DFT results

Co4GaGe3 in R3 / DFT-r2SCAN / calculated bandgap energy: 0.00 eV
(0 0 1)-oriented SrPtO3 surface in Pbca / DFT-r2SCAN / E_vac − E_VBM (semilocal DFT): 4.04 eV / EA (semi-local DFT): 1.74 eV
nickeline (NiAs) in P63/mmc, (10-10) surface, no spin / DFT-PBEsol / surface energy per unit area: 1.02 J/m2
ordered WTe1.5Se0.5 in Pm / r2SCAN+rVV10 / formation energy: -0.22 eV atom⁻¹